Calculated properties

HSE06 on r2SCAN geometries predicts that a Ga atom (bonded to 5 O; 3.89 Å from the defect) at an O vacancy holding one H (charge -1; as H on metal; the missing O was bonded to 1 In and 3 Zn; nearest metals In at 1.4 Å, Zn at 2.2 Å, Zn at 2.4 Å, Zn at 3.0 Å and In at 3.2 Å) in InGaZnO4 in the amorphous phase (remark: such values missed their lab check; a learned potential made the glass; metals trap two of the electrons, and in HSE06 such forms are almost never as stable as charge +1; includes a lasting rearrangement of the glass) has a quadrupole coupling C_Q of ⁷¹Ga of 10.1 MHz.